Computed values

PbF2 (P4/nmm) by AFQMC => cohesive energy of the solid 4.115 eV per atom; vs experiment: PbF2 (phase not stated): cohesive energy = 244.2 kcal/mol, or 3.53 eV per atom (experimental atomization energy per formula unit)
orthorhombic lithium cyanide (No. 59) by AFQMC => cohesive energy of the solid 5.022 eV per atom
tetragonal urea (CH4N2O) by AFQMC => cohesive energy of the solid 4.202 eV per atom
tetragonal CsBH2F2 (No. 115), Pmm2 order with 67% unlike pairs by AFQMC => cohesive energy of the solid 3.970 eV per atom
orthorhombic CH3Cl (No. 36) by AFQMC => cohesive energy of the solid 3.501 eV per atom
triclinic AlSbSSe3 (No. 1) by AFQMC => cohesive energy of the solid 3.340 eV per atom
CaB2Se4 (I4/m) by AFQMC => cohesive energy of the solid 4.200 eV per atom
CsHSe (P21/m) by AFQMC => cohesive energy of the solid 2.772 eV per atom
monoclinic C2H6Zn (No. 14) by AFQMC => cohesive energy of the solid 3.452 eV per atom
monoclinic AsSF (No. 4) by AFQMC => cohesive energy of the solid 3.301 eV per atom
Na2AlH5 (P4/mmm) by AFQMC => cohesive energy of the solid 2.404 eV per atom
monoclinic C4H6 (No. 12) by AFQMC => cohesive energy of the solid 4.384 eV per atom
monoclinic AlSiGe2C3N (No. 6) by AFQMC => cohesive energy of the solid 5.706 eV per atom
InAl2P2Sb (Imm2) by AFQMC => cohesive energy of the solid 3.721 eV per atom
cubic copper(I) phosphide (No. 221) by AFQMC => cohesive energy of the solid 3.330 eV per atom
tetragonal CClN (No. 107) by AFQMC => cohesive energy of the solid 4.218 eV per atom
rhombohedral InBiTe3 (No. 160) by AFQMC => cohesive energy of the solid 2.773 eV per atom
monoclinic SnAl2ZnN4 (No. 6), Pm order with 46% unlike pairs by AFQMC => cohesive energy of the solid 4.726 eV per atom
As2SeSBr2 (Pm) by AFQMC => cohesive energy of the solid 2.674 eV per atom
BaP (P-6m2) by AFQMC => cohesive energy of the solid 3.817 eV per atom
zincblende magnesium sulfide by AFQMC => cohesive energy of the solid 3.984 eV per atom; vs experiment: MgS (Fm-3m): cohesive energy = 185 kcal/mol, or 4.01 eV per atom (six-coordinate structure)
Ca2SF2 (P-3m1) by AFQMC => cohesive energy of the solid 5.144 eV per atom
rhombohedral rubidium chloride (No. 160) by AFQMC => cohesive energy of the solid 3.299 eV per atom; vs experiment: RbCl (Fm-3m): cohesive energy = 639 kJ/mol (heats of formation)
monoclinic KAsH4 (No. 5) by AFQMC => cohesive energy of the solid 2.174 eV per atom